Calculated properties

Q: What does DFT-PBEsol give for Sc5GaN6 (Pmmm)?
A: The calculated smallest direct gap is 0.188 eV.

Task: estimate the DFT (LDA) result for W2Nb (Cmcm) (+2.4% biaxial strain in the (100) plane).
Answer: density of states within about 0.2 eV of the Fermi level 0.442 states/eV per atom, energy relative to the unstrained cell 29.37 meV/atom and mean in-plane stress, positive in tension 11.99 GPa

Q: What does DFT-r2SCAN give for Cu2ZnSiS2Te2 (C2) (+1.5% biaxial strain in the (001) plane, other dimensions held)?
A: The energy relative to the unstrained cell is 4.726 meV/atom and the mean in-plane stress, positive in tension is 2.228 GPa.

Task: estimate the SevenNet-l3i5 (machine-learned potential) result for Ti3C2N (P-3m1) (+0.8% uniaxial strain along [1-100]).
Answer: lowest optical phonon at the zone centre (negative if imaginary) 174.7 cm⁻¹